CSTa₂(112̄0) (R3̄m, rhombohedral), 14.6 Å thick film by DFT-PBE -> work function 4.04 eV